Computed values

Within r2SCAN, Mg3P2 in P42/nmc, No. 137 is found to have a rms displacement along one axis at 0 K (Mg) of 0.059 Å and a rms displacement along one axis at 0 K (P) of 0.052 Å. Zn2ScSbO6 in R3, No. 146 was studied in r2SCAN, where its rms displacement along one axis at 0 K (Zn) equals 0.044 Å, its rms displacement along one axis at 0 K (Sc) equals 0.040 Å, its rms displacement along one axis at 0 K (Sb) equals 0.028 Å and its rms displacement along one axis at 0 K (O) equals 0.055 Å.